First-principles data

Calculations on gaseous InCl2(AsH3) (name: (arsine)dichloroindium) with ωB97M-V//ωB97X-D3(BJ) yield an In 5s contribution to the orbital occupied by the extra electron at the optimized anion geometry of 46 %, a Cl 3p contribution to the orbital occupied by the extra electron at the optimized anion geometry of 34 %, an In 5p contribution to the orbital occupied by the extra electron at the optimized anion geometry of 14 %, a contribution from outside the free atoms' occupied shells to the extra electron's orbital in the optimised anion of 4 % and an RMS orbital radius of the additional electron in the relaxed negative ion of 2.2 Å.